Calculated properties

Formula, Symmetry, Case, Theory, Remark, Result
Bi2Ge2O7, C2/m, -, HSE06, -, mean atomic volume 15 Å³/atom
(0001)-oriented Mg3Hf3Zr surface, P63/m, film 4.9 angstroms in thickness, PBEsol, -, surface energy 1.3 J/m2
(010)-oriented ordered Ga1.5Al0.5Se0.5Te2.5 surface, Cm, film 6.2 angstroms in thickness, GAM, -, electron affinity (EA) 3.8 eV
(100)-oriented LaAuN surface, P4/nmm, film 5.5 angstroms in thickness, r2SCAN, -, surface energy 1.5 J/m2
BeZnS2, Pna21, "point defect V_{Be}^{0}, 32-atom host supercell", TASK, "doubtful: the moment doesn't fit the electron count, so bands are partly filled on this k-mesh", total magnetic moment per cell 1.871 Bohr magnetons; largest on-site spin moment 0.249 Bohr magnetons
(100)-oriented FrCdP surface, P4/nmm, film 9.0 angstroms in thickness, PBEsol, -, computed band gap Eg 0.3 eV
Ge3O4, Pbam, "(010) surface, 8.4 Å film", r²SCAN+rVV10, -, ionization potential (IP) 6.0 eV
K2MgGeS4, I-42m, -, HSE06, -, computed band gap Eg 4.2 eV
(001)-oriented HfSn2SiO8 surface, Immm, film 10.0 angstroms in thickness, HSE03, -, computed smallest direct gap 2.926 eV
(101)-oriented Ti2Ni2Ga surface, P4/mbm, film 9.6 angstroms in thickness, r2SCAN, -, WF 3.6 eV
Ba2CdSe3, Pnma, "In substituting for Cd, 1 in 8", PBEsol, doubtful, substitution energy E_sub 0.7 eV
Zr2CoSi2, C2/m, -, PBEsol, -, DOS within ~0.2 eV of EF 0.706 states/eV per atom
V3B3C, Cmcm, "(001) surface, 5.9 Å film", optB88-vdW, -, WF 4.9 eV
ordered Ge0.4375Si0.5625, Cm, "point defect V_{Si}^{0} (site 3 of 9), 48-atom host supercell", HSE06, -, computed largest spacing between adjacent energy levels near the Fermi level 0.417 eV; computed energy gap between occupied and unoccupied states 0.000 eV
Ca2Pd6Sn, P-3m1, "(0001) surface, 6.0 Å film", r2SCAN, -, DOS within ~0.2 eV of EF 0.246 states/eV per atom
HfAu4Ga, -, "thin (100)-oriented layer, t_film ≈ 7 Å, surface ∥ parent {110}_tet", PBEsol, -, computed band gap Eg 0.0 eV